DFT results

PBEsol gives a neutral titanium antisite on the silver site (TiAg) in Ti-Ag-Al compound Ti2AgAl3 (P3m1) (24-atom cell, from the pure elements) a defect formation enthalpy ΔHf of -0.05 eV.
HSE06 gives a neutral As-on-P antisite (site 3 of 5) in InGa7P5As3 (Pm) (32-atom cell, from the pure elements) (remark: doubtful: it includes the strain energy of another functional's geometry) a defect formation enthalpy ΔHf of 0.05 eV.
HSE06 predicts that a neutral H interstitial in BeP2 (P21/c) (24-atom cell, Be-rich) has a defect formation enthalpy ΔHf of 1.96 eV.
r²SCAN gives a neutral platinum antisite on the aluminum site (PtAl) (next to 6 Al and 8 Ni) in Pt-Ni-Al compound PtNi5Al6 (Pmmm) (24-atom cell, from the pure elements) a defect formation enthalpy ΔHf of 0.61 eV.